[r²SCAN-D4/SMD//B3LYP-D4] the aqueous oxidation of the Si-Ge bond of Si(GeH3)3-GeH3 (a cluster model of SiGe) by H2O2, 3 further explicit waters, etchant at 1 mol/L, multistep oxidation (remark: this method missed its lab check; ωB97M-V's barriers for Ge and SiGe are far above those from measured etch rates): Gibbs free energy barrier at 25 °C (largest rise from the reactants or any preceding minimum) = 101.3 kJ mol⁻¹, log₁₀(k_TST/s⁻¹) per bond (25 °C, [etchant] = 1 M) = -5.0
[r2SCAN] InGaZnO4 in a low-density amorphous state at 4.75 g/cm³, Ga atom (neighbours O at 1.81, 1.83, 1.86 and 1.94 Å; nearest metal Zn at 2.90 Å; 2.38 Å from the defect) at interstitial H (charge +1; as a hydroxyl; nearest metals Ga at 2.4 Å, Ga at 2.6 Å, Zn at 2.7 Å, Zn at 2.9 Å and In at 3.2 Å) (remark: not checked against measurements; a learned potential made the glass; without the cell's charged background, about 0.2 eV higher per unit of positive charge; with the core hole its sign may differ): initial-state Ga 1s core-level shift (CLS) from the mean Ga binding energy in the defect-free film = 0.33 eV, Ga 1s BE shift (initial state only, same atom, defective minus pristine) = 0.54 eV
[harmonic transition-state theory on rev-vdW-DF2] oxygen-assisted abstraction NH3* + O* → NH2* + OH* on Ru(0001) precovered with 5.9 O per nm², supercell area of 1.02 nm² (remark: this method missed its lab check on clean surfaces' barriers): lg(kf/s⁻¹) at 200 °C, site-normalised, unit coverages = 0.3, lg(kf/s⁻¹) at 300 °C, site-normalised, unit coverages = 2.5, lg(kf/s⁻¹) at 400 °C, site-normalised, unit coverages = 4.1, log10 kb (s⁻¹ per site, unit coverages) at 300 °C = 9.4
[rev-vdW-DF2] reaction Pt(CH3)2(cod)(g) + SiH2I2(g) → PtSi(s) + 4 C2H2(g) + 3 H2(g) + 2 CH3(g) + 2 I(g), cod: 1,5-cyclooctadiene (remark: this method missed its lab check, putting depositions too far uphill): ΔE_rxn (electronic) = 15.10 eV, ΔG at 200 °C with each gas at 1 bar = 7.78 eV, ΔG at 300 °C with each gas at 1 bar = 6.47 eV, ΔG at 400 °C with each gas at 1 bar = 5.16 eV
[LAK + a wind-force scattering model] Ir (#225), vacancy-mediated jump of one Hf solute atom into an adjacent vacant Ir site, jump distance 2.72 Å, fractional displacement (0, 0.5, 0.5) (remark: the same calculation in r2SCAN missed its lab check; its sign is often wrong in transition metals): wind effective valence times resistivity, K, with the current parallel to the atomic jump (negative sign for a wind force along the electron flow) = 79 micro-ohm cm
[r²SCAN-D4//ωB97X-D3(BJ)] gaseous SiS, name: silicon monosulfide (remark: this method's mean absolute error is over its lab check's limit): vertical ionisation energy (VIE) = 10.32 eV
[r2SCAN] O at an interstitial site in amorphous In-Ga-Zn oxide (In:Ga:Zn = 1:1:4 at. ratio), charge 0, as a peroxide ion, with O bonded to Zn at 2.09 Å, Zn at 2.48 Å, In at 2.58 Å, and O bonded to Zn at 2.07 Å, In at 2.20 Å, In at 2.23 Å (remark: a learned potential made the glass): length of the O-O bond = 1.489 Å, highest harmonic frequency from a partial Hessian of the defect atoms only = 814 cm-1, Bader charge averaged over those O atoms = -0.71 e
[PBEsol] tetragonal P42/nmc Hf0.5Zr0.5O2 with In and Ta substituting 12.5% and 12.5% of the cations, respectively, σ = 0, single SQS configuration, Hf12Zr12In4Ta4O64 (remark: not checked against measurements): computed bandgap (counting any defect levels) = 3.6 eV
[optB88-vdW//r²SCAN+rVV10] amorphous Al2O3 with 7.2×10¹⁴ OH/cm², reaction O-H* + HfCp2Cl2 → O-Hf(C5H5)Cl2* + CpH (HfCp2Cl2 = dichlorobis(cyclopentadienyl)hafnium), surface cell area 1.11 nm² (remark: not checked against measurements; one patch of a glass that a learned potential made; the slab has a lower form): energy of the adsorbed products relative to the separated reactants = -1.70 eV, reaction energy to the fully separated products, referenced to the separated reactants = -1.02 eV, by-product desorption energy = 0.68 eV
[optB88-vdW//rev-vdW-DF2] CCNC(a) → C2(a) + CN(a), CoAl(110), Al/Co termination (remark: the same calculation in rev-vdW-DF2 missed its lab check): activation energy from the adsorbed reactant = 0.69 eV
[r²SCAN+rVV10 on rescaled rev-vdW-DF2 geometries] O/RuAl(100) (Al-terminated surface), O coverage 1.4 atoms/nm², lowest-energy site (remark: the same calculation in rev-vdW-DF2 missed its lab check on pure metals): adsorption energy of O relative to H2O(g) − H2(g) (negative = exothermic) = -1.15 eV
[optB88-vdW//rev-vdW-DF2] the reaction CCCH2O* → CH2CC* + O* on Cu(111) (remark: not checked against measurements): reaction energy E_rxn, non-interacting separate adsorbates = 0.23 eV
[RPBE//rev-vdW-DF2] surface decomposition of CH3N* to CH2N* + H* on the Si termination of NiSi2(111) (remark: not checked against measurements): reaction energy E_rxn, non-interacting separate adsorbates = -0.20 eV
[ωB97X-D3(BJ)] initial complex formed between RhCl(PF3)2 and CH3OH in the gas phase before protolytic cleavage to Rh(CH3O)(PF3)2 and HCl, singlet spin state: distance between the H and Cl atoms that become bonded in the reaction = 2.36 Å, H-Cl MBO (bond formed on reaction) = 0.08
[DD-PBE0 on HSE06 geometries] baddeleyite-type HfO2, Hf-site Cu, charge 0, spin 1/2, about C1 symmetry, nucleus: Cu with 4 O at 1.81 to 1.89 Å, part of the defect, 3.06 Å from the atom with the most spin (remark: a lower, rearranged state exists): net spin within the atom's Voronoi cell = -0.001 electrons
[DD-r²SCAN] β-Si3N4 (#176), defect pair of a H interstitial defect and an O interstitial defect, total magnetic moment 1 μB for q = -2 and 0 μB for q = -3, metastable configuration at q = -2 (remark: one charge is never the lowest (negative U); the pair isn't bound at some charges): transition level ε(3-/2-) measured from the VBM = 3.24 eV, transition level ε(3-/2-) measured down from the CBM = 3.71 eV
[PBEsol] perovskite-phase CaTiO3 with Sn occupying 3 of the Ti sites in 8 formula units, single quasirandom supercell with P1 symmetry at zero stress, pseudocubic axes a, b, c from shortest to longest (remark: not checked against measurements; the cell is polar, so this may be a frozen ferroelectric's response; includes local shifts around the defects): ionic polarisation using formal charges = 5.5 μC cm⁻²
[transition-state theory on r²SCAN+rVV10] amorphous SiO2 with 4.1×10¹⁴ OH/cm², reaction O-[C4H12NSi]* + HfCp2Me2 → O-Hf(C5H5)2Me* + [C4H12NSi]Me (HfCp2Me2 = bis(cyclopentadienyl)dimethylhafnium) at a full inhibitor layer of bis(dimethylamino)dimethylsilane (bound by SiMe2(NMe2)2 + H* → SiC4H12N* + C2H7N; 2.1 per nm²), 10 Pa gas pressure, 1.45 nm² cell (remark: not checked against measurements; a higher saddle may lie on the way; from a constrained structure, not a true saddle; one patch of a glass that a learned potential made; the slab has a lower form; with estimated vibrations): lg(r_net / s⁻¹) per site, competing pathways excluded, T = 150 °C = -27.2, lg(r_net / s⁻¹) per site, competing pathways excluded, T = 250 °C = -22.5, lg(r_net / s⁻¹) per site, competing pathways excluded, T = 350 °C = -19.3
[PBE0-D3(BJ)] gaseous CH3CH2CH2CH3: permanent dipole moment = 0.00 D, E_HOMO = -8.96 eV, computed HOMO–LUMO energy gap = 8.87 eV, zero-point energy = 346.6 kJ mol⁻¹, S°(298 K) = 300 J/(mol K)
[PBE0-D3(BJ) on r²SCAN+rVV10 geometries] amorphous SiOCN with 11 at.% H (Si40O40N18C10H14 model), reaction Si-C + HF → Si-F + H-C of one molecule with one Si-C bond, attack at the Si of one SiO1C3 unit, 1.84 Å bond taken as typical, leaving C attached to 2 H and 2 Si at 105°, 109° and 114° to this bond (remark: not checked against measurements; the glass is a bond-switching model): reactant complex energy with respect to the isolated molecule and the empty glass = 0.64 eV
[HSE06] P21/c-phase ZrO2 doped with yttrium (6.25% of cations), with oxygen vacancies on 1.56% of oxygen sites for charge compensation and on another 1.56% without compensation, σ = 0, single SQS configuration, Zr30Y2O62 (remark: not checked against measurements): min(apc, bpc, cpc) = 5.180 Å, pseudocubic lattice parameter bpc, with apc ≤ bpc ≤ cpc = 5.198 Å, maximum pseudocubic lattice parameter = 5.341 Å
[r²SCAN+rVV10] vacancy-compensated Ba-doped HfO2 (monoclinic, P21/c) with 3.12% Ba on cation sites and 1.56% vacancies on O sites, on a (001) polar-phase template at +2% epitaxial strain, in its own energetically favored orientation, one Hf31BaO63 quasirandom configuration: crystal volume per cation-sublattice site = 34.67 Å3, in-plane film stress, averaged over the two in-plane directions (tensile > 0) = -0.8 GPa
[HISS] amorphous indium gallium oxide (2:1 In:Ga) with one O replaced by Cl, at an O site with original bond lengths of 1.86 and 1.94 Å (Ga–O) and 2.26 Å (In–O) (remark: a learned potential made the glass; not checked against measurements; one site in one model; includes a lasting rearrangement of the glass): transition level ε(1-/1+) measured down from the CBM = -0.58 eV
[HSE06-D3//r²SCAN+rVV10] AlMeCl2 adsorbed on Si(100)-(2×1), with one Cl on each dimer atom, adsorbed as the whole molecule, 0.85 per square nanometre (remark: not checked against measurements; counts from the monomer, though the vapour can be largely dimers; at best metastable, as a reacted form is lower in r2SCAN+rVV10): electronic adsorption energy ΔE_ads, exothermic negative = -0.51 eV
[scalar-relativistic r²SCAN] single gas-phase pair of neutral B and Rh atoms, lowest electronic state found, unrestricted calculation (remark: spin-contaminated, so the true ground state's may differ): twice the total spin projection (2S_z) at 0.7 Å = 0.00, twice the total spin projection (2S_z) at 0.8 Å = 0.00
[ωB97M(2)//PBE0-D3(BJ)] gas-phase reaction TiCp2Me2 + NH3 → TiCpMe2(NH2) + CpH (remark: not checked against measurements; the barrier from the reactants' complex may be much higher): one-step barrier height in enthalpy at 298 K with respect to the free reactants = 161.7 kJ mol⁻¹
[r2SCAN] non-crystalline Ga-Zn oxide of metal composition Ga:Zn = 1:5, O atom (bonded to 4 Zn; 2.92 Å from the defect) at an O vacancy holding one H (charge -1; as H on metal; the missing O was bonded to 4 Zn; nearest metals Zn at 1.4 Å, Zn at 1.6 Å, Zn at 1.8 Å, Zn at 2.2 Å and Zn at 3.6 Å) (remark: such values missed their lab check; a learned potential made the glass; metals trap two of the electrons, and in HSE06 such forms are almost never as stable as charge +1): ¹⁷O C_Q = -1.87 MHz, asymmetry parameter η of the electric field gradient tensor = 0.51
[transition-state theory on ωB97M-V//r²SCAN+rVV10] amorphous Ta2O5 with 4.7 OH per nm², tricarbonyl(trimethylenemethane)ruthenium adsorbed on a full inhibitor layer of (dimethylamino)trimethylsilane (bound by SiMe3(NMe2) + H* → SiC3H9* + C2H7N; 3.9 per nm²), 1.27 nm² cell, gas at 10 Pa (remark: not checked against measurements; one patch of a glass that a learned potential made; the slab has a lower form; with estimated vibrations): base-10 logarithm of the equilibrium fractional coverage of the intact adsorbate at 250 °C, without reactions = -8.5
[ωB97M-V//ωB97X-D3(BJ)] gas-phase dissociative electron attachment e⁻ + EtCpH → C7H9⁻ (SMILES C[CH]C1=CC=CC1) + H, parent molecule: 1-ethylcyclopentadiene (remark: not checked against measurements): thermodynamic energy threshold E_thr at 0 K = 2.86 eV
[HSE06 on r²SCAN+rVV10 geometries] a free-standing (112) film of 8 cation layers cut from tetragonal (P42/nmc) Hf0.5Zr0.5O2, indexed on a 3.6 × 3.6 × 5.2 Å cell, Hf and Zr in alternate planes, with 1 HF taken up on each face per 37 Å² cell (remark: this method missed its lab check; it may have no barrier to the lower form; sensitive to the arrangement of H; only metastable; the k-mesh can miss a band edge): bulk-referenced ionization potential on the side with the higher vacuum level = 9.53 eV, IP (bulk VBM, lower-vacuum-level side) = 9.42 eV
[RPBE] ScNi2In (Fm-3m) (remark: not checked against measurements): Drude plasma frequency squared, (ħω_p,D)² = 26.4 eV²
[B3LYP-D4/C-PCM] aqueous cleavage of the Si-As bond of Si(OH)3-AsH2 (a cluster model of arsenic-doped silicon) by water, 3 additional explicit water molecules, pure water, associative mechanism (remark: this method missed its lab check): Gibbs free energy rise ΔG (25 °C, between the two barrier-defining points of ωB97M-V) = 86.8 kJ mol⁻¹